Computed values

Task: estimate the DFT (r2SCAN) result for AuAsTe (Pca21).
Answer: density 8.13 g/cm³, energy above competing phases 25 meV/atom and cohesive energy 2.90 eV/atom

Q: What does DFT (r2SCAN) give for tetragonal WGeSi (P4/nmm)?
A: The net moment is 0.0 μB per atom.

Q: What does DFT (r2SCAN) give for orthorhombic RbBa<sub>3</sub>Ge<sub>4</sub> (Pmm2)?
A: The volume is 34 Å³ per atom.

Task: estimate the optB86b-vdW result for trigonal MgGa<sub>2</sub>As<sub>2</sub>Se<sub>2</sub>S<sub>2</sub> (P-3m1).
Answer: volume 23 Å³ per atom

Q: What does DFT (r2SCAN) give for LiMg2Cd (Fm-3m)?
A: The net moment is 0.0 μB per atom.

Task: estimate the DFT (r2SCAN) result for TiMoB2O8 (I-4m2).
Answer: volume 8 Å³ per atom

Task: estimate the DFT (r2SCAN) result for cubic TiZn<sub>2</sub> (Fd-3m).
Answer: energy of formation -0.3 eV per atom

Q: What does DFT (r2SCAN) give for SrMg4Zn (Cmcm)?
A: The energy of formation is -0.1 eV per atom.